Simulation summary

optB88-vdW//rev-vdW-DF2 predicts that the reaction CH3* + O* → CH2* + OH* on Rh(100) (remark: not checked against measurements) has a reaction energy (each species adsorbed separately) of -0.14 eV.
PBE0-D3(BJ) on r2SCAN+rVV10 geometries gives the reaction Si-N + H2S → Si-SH + H-N of one molecule with one Si-N bond in amorphous SiOCN with 11 at.% H (Si40O40N18C10H14 model) (averaged over 3 representative bonds) (remark: the same calculation in r2SCAN+rVV10 missed its lab check on reaction energies; the glass is a bond-switching model; at some sites the attacked bond doesn't fully break) a reaction energy (from the free gas and the empty glass, negative if favourable) of 1.34 eV.
HSE06-D3(BJ)//r2SCAN+rVV10 with a CCSD(T) cluster correction predicts that the reaction O-H* + Si2Cl6 → O-Si(SiCl3)Cl2* + HCl (first ligand exchange; SiCl3 = trichlorosilyl) on dried amorphous SiO2, with strained, exposed Si and 1.4 free OH per nm² (cell area 1.45 nm²) (remark: not checked against measurements; one patch of a glass that a learned potential made) has a reaction energy (from the separated reactants to the separated products) of -1.01 eV and a reaction energy (from the separated reactants to the adsorbed products, before desorption) of -0.70 eV.
HSE06-D3(BJ)//r2SCAN+rVV10 predicts that the reaction CH3* + H* → CH2* + H2(g) (elimination from an adsorbed fragment; the group's H leaves with the other site's H, and its C atom bonds to that site) at two bonded surface atoms (In-CH3 and N-H) on otherwise clean InN(10-10) (1.61 nm² cell) (remark: not checked against measurements; other bonds change too) has a reaction energy (to the separated products) of 2.37 eV, a reaction energy (to the adsorbed products, before desorption) of 2.26 eV and a desorption energy of the gaseous product of 0.11 eV.
RPBE//rev-vdW-DF2 gives the reaction SiH4* → SiH3* + H* on Mo(321) precovered with 5.4 Si per nm² (1.11 nm² cell) (remark: not checked against measurements; an adsorbed state may be short-lived; it may split as it lands) a reaction energy (each species adsorbed separately) of -0.87 eV.
rev-vdW-DF2 gives the reaction Ru(CO)2* → Ru(CO)* + CO* on Ru/Si-terminated CsCl-type RuSi(110) precovered with 8.2 SiCl per nm² (supercell area of 0.97 nm²) (remark: this method puts whole depositions too far uphill; the surface itself rearranges; the layer rearranges into a higher form than its reference, and a lower one may exist; the layer rearranges into a lower form than its reference; the layer has a lower arrangement that the search missed; the search may have missed a lower arrangement of the layer; the layer is metastable) a reaction energy (each species adsorbed separately) of -2.77 eV.
r2SCAN+rVV10//rev-vdW-DF2 predicts that the reaction AlH(EtCp)* → AlH* + (EtCp)* on Al-terminated NiAl(100) (remark: this method puts whole depositions too far uphill; an adsorbate's ring lies on the surface, and has nearly left its metal) has a reaction energy (each species adsorbed separately) of -0.80 eV.
RPBE//rev-vdW-DF2 gives H atom transfer from adsorbed AlH2I to the Al-terminated Ni2Al3(10-11) surface, leaving AlHI* (remark: this method puts whole depositions too far uphill) a reaction energy (each species adsorbed separately) of -0.14 eV.
optB88-vdW//rev-vdW-DF2 gives the reaction AlH(CH3)2* → AlH(CH3)* + CH3* on Al/Ir-terminated IrAl(110) precovered with 2.9 PF3 per nm² (1.02 nm² cell) (remark: this method puts whole depositions too far uphill; a bond is so stretched that an adsorbate may be little more than its pieces) a reaction energy (each species adsorbed separately) of -0.29 eV.
optB88-vdW//rev-vdW-DF2 predicts that the adsorbed-state dissociation Ru(CH3C(CH)C(CH2)CH3)* → Ru* + CH3C(CH)C(CH2)CH3* on RuAl(110) terminated by both Al and Ru (remark: this method puts whole depositions too far uphill) has a reaction energy (each species adsorbed separately) of 0.33 eV.
optB88-vdW//rev-vdW-DF2 gives *HI → *H + *I on Ir(111), I precoverage 5.8 atoms/nm² (supercell area of 1.03 nm²) (remark: not checked against measurements) a reaction energy (each species adsorbed separately) of -0.87 eV.
r2SCAN+rVV10//rev-vdW-DF2 predicts that the reaction Sc(cyclo[CCHCHCHCH])* → Sc* + cyclo[CCHCHCHCH]* on Sc/Si-terminated ScSi(010) (axes c < a < b) (remark: this method puts whole depositions too far uphill) has a reaction energy (each species adsorbed separately) of 1.65 eV.
optB88-vdW//rev-vdW-DF2 gives the elementary step CH3C(N)NCH2O* + O* → CH3C(N)NCHO* + OH* on Cu(111) (remark: not checked against measurements) a reaction energy (each species adsorbed separately) of -0.93 eV.
optB88-vdW//rev-vdW-DF2 predicts that the reaction Ti(CH3)Cl3* + SiH3* → Ti(CH3)Cl2* + SiH3Cl* on Si/Ti-terminated C54-TiSi2(131) (axes a < b < c) (remark: this method puts whole depositions too far uphill) has a reaction energy (each species adsorbed separately) of 0.16 eV.
rev-vdW-DF2 on r2SCAN+rVV10 geometries gives the reaction S-S + H2O → S-OH + H-S of one molecule with one S-S bond in a-GeS2 (at one 2.05 Å bond picked for a low product, with the attacked S bonded to 2 S, and the leaving S to 1 S and 1 Ge at an angle of 98° to the bond) (remark: the same calculation in r2SCAN+rVV10 missed its lab check on reaction energies; a learned potential made the glass) a reaction energy (from the free gas and the empty glass, negative if favourable) of 0.59 eV.
optB88-vdW//rev-vdW-DF2 predicts that the reaction NH2* + O* → NH* + OH* on Si/Ti-terminated Ti5Si3(0001) (remark: not checked against measurements; the program warned about an electronic state; an adsorbed atom has sunk below the surface) has a reaction energy (each species adsorbed separately) of 0.74 eV.